Computed values

Formula, System, Method, Remark, "Al 2p3/2 binding energy (referenced to the vacuum level of the adsorbate-free surface, calibrated to one measured line) [eV]"
"Al2O3(0001) (α phase, clean surface)", "surface Al atom (bonded to 5 O; 0.7 Å below the adsorbate-free surface's top heavy atom) beside reacted GaMe3 (split into CH3Ga (on O) and 2 × CH3 (on Al)), adsorbed at an areal density of 0.73/nm²", PBEsol ΔSCF on r²SCAN+rVV10 geometries, "its lab check passed, but had no case like this; its calibration, in a metal, may not carry over; other products may be lower", 78.43